First-principles data

the gas-phase dissociative electron attachment e⁻ + TiCl4(OMe2) → TiCl3(OMe2)⁻ + Cl
functional: PBE0-D3(BJ)//ωB97X-D3(BJ)
remark: not checked against measurements
thermochemical onset at 0 K: 1.65 eV